First-principles data

reaction Si2H6* → 2 SiH3* on Co/Si-terminated CoSi(100) precovered with 1.9 (EtCp) per nm², supercell area of 1.56 nm²
functional: rev-vdW-DF2
remark: this method missed its lab check on clean surfaces' barriers; the barrier may be too high, as the path starts above the reactants' lowest state; a lower path, on which other bonds change too, may exist
activation barrier for the back reaction starting from separately adsorbed products: 1.64 eV
transition-state energy referenced to the vapor-phase reactant: -1.10 eV

elementary step CH3OH* → CH3O* + H* on Cl-covered Mo(110) with 8.9 preadsorbed Cl atoms per nm², supercell area of 1.12 nm²
functional: RPBE//rev-vdW-DF2
remark: the layer rearranges into a higher form than its reference, and a lower one may exist
activation barrier for the back reaction starting from separately adsorbed products: 1.20 eV